Simulation summary

According to HSE06 ΔSCF on r²SCAN geometries, Sb_Al in sapphire (aluminum oxide) (charge 0, atom: Sb with 6 O at 2.12 to 2.25 Å, part of the defect) (remark: such values missed their lab check, which had only other elements) has a Sb 3d BE shift referenced to the antimony-on-aluminum defect with charge +2 of -2.74 eV.

At the PBEsol ΔSCF on r²SCAN geometries level, Sb_Si-Bi_Si in diamond cubic silicon [Fd3̄m, cubic] (charge 0, atom: Sb with 6 Si at 2.52 to 3.20 Å and 1 Bi at 3.14 Å, part of the defect) (remark: such values missed their lab check, which had only other elements; one k-point can split like atoms by about 0.3 eV) shows a Sb 3d BE shift referenced to the antimony-on-silicon defect with charge +1 of -0.92 eV.

At the PBEsol ΔSCF on r²SCAN geometries level, Sb_La in hexagonal lanthana [P3̄m1, trigonal] (charge 0, atom: Sb with 4 O at 2.05 to 2.14 Å, part of the defect) (remark: such values missed their lab check, which had only other elements) shows a Sb 3d BE shift referenced to the antimony-on-lanthanum defect with charge +2 of -0.60 eV.

According to r²SCAN ΔSCF, Sb_Zn in wurtzite zinc oxide [P6₃mc, hexagonal] (charge +1, atom: Sb with 4 O at 2.04 to 2.13 Å, part of the defect) (remark: such values missed their lab check, which had only other elements) has a Sb 3d BE shift referenced to the antimony-on-zinc defect with charge +3 of -1.85 eV, an initial-state component of the Sb 3d XPS chemical shift, referenced to antimony substituting for zinc in the +3 charge state of -1.77 eV and a core-hole screening contribution to the Sb 3d binding-energy shift with respect to substitutional Sb_Zn with charge +3 of -0.08 eV.

According to PBEsol ΔSCF on r²SCAN geometries, Sb_N in beta-silicon nitride (charge 0, on the N site with 3 Si at 1.73 to 1.74 Å, atom: Sb with 4 Si at 2.34 to 2.91 Å and 4 N at 2.83 to 2.88 Å, part of the defect) (remark: such values missed their lab check, which had only other elements) has a Sb 3d BE shift referenced to the antimony-on-silicon defect with charge +1 of -4.11 eV.